Computed values

| crystal | space group | method | result |
|---|---|---|---|
| RbMg4As2P | P4/mmm | r2SCAN+rVV10 | ab-plane effective electron mass 0.34 m0; m_e*[001] 0.56 m0 |
| Na2PdIrF8 | P-1 | r2SCAN meta-GGA | electron effective mass m* along a direction tilted 10° from the reciprocal axis b* 49 m0 |
| C24H28Ni2 | P-1 | r2SCAN+rVV10 | electron effective mass m_e* at 16° from a 1.0 m0; electron effective mass along a direction 16° from [001] 3.4 m0 |
| NaYCd2O4 | I4/mmm | r2SCAN meta-GGA | ab-plane effective electron mass 0.24 m0; m_e*[001] 0.22 m0 |
| Ba2SnAsP | P21/m | r2SCAN+rVV10 | b-axis electron effective mass 0.18 m0; electron effective mass along a direction 12° from [001] 3.4 m0; electron effective mass m* along a direction tilted 12° from the reciprocal axis a* 4.5 m0 |
| C22H22N6O4 | P-1 | r2SCAN+rVV10 | electron effective mass m* along a direction tilted 8° from the reciprocal axis a* 5.3 m0; m_e* at 15° from [01−1] 7.7 m0; m_e* at 7° from [011] 18 m0 |
| CuH4P2O6 | P21/c | r2SCAN meta-GGA | m_e*[001] 14 m0 |
| portlandite Ca(OH)2 | - | r2SCAN+rVV10 | ab-plane effective electron mass 0.48 m0; m_e*[001] 0.55 m0 |
| BaScAsH2 | Cmcm | r2SCAN meta-GGA | m_e*[001] 0.058 m0; electron effective mass along a 0.11 m0; b-axis electron effective mass 5.1 m0 |
| Li2SrMnCl6 | R3 | r2SCAN+U | ab-plane effective electron mass 15 m0; m_e*[001] 29 m0 |
| C5H4NBr3 | C2/m | r2SCAN+rVV10 | b-axis electron effective mass 5.0 m0; electron effective mass m* along a direction tilted 9° from the reciprocal axis a* 13 m0; electron effective mass along a direction 9° from [001] 25 m0 |
| AgBi2O3F | P21/m | r2SCAN+rVV10 | b-axis electron effective mass 0.49 m0; electron effective mass along a direction 2° from [001] 0.79 m0; electron effective mass m* along a direction tilted 2° from the reciprocal axis a* 2.4 m0 |
| Sc2PoS2 | Immm | r2SCAN+rVV10 | m_e*[001] 0.40 m0; b-axis electron effective mass 0.70 m0; electron effective mass along a 1.1 m0 |
| Rb2US4 | I4/mmm | r2SCAN+rVV10 | ab-plane effective electron mass 1.5 m0 |
| Cs3HSe2O8 | C2/c | r2SCAN meta-GGA | electron effective mass m* along a direction tilted 5° from the reciprocal axis a* 0.56 m0; b-axis electron effective mass 0.58 m0; electron effective mass along a direction 5° from [001] 0.61 m0 |
| Rb3K(SeO3)2 | P-3m1 | r2SCAN meta-GGA | ab-plane effective electron mass 1.6 m0; m_e*[001] 2.2 m0 |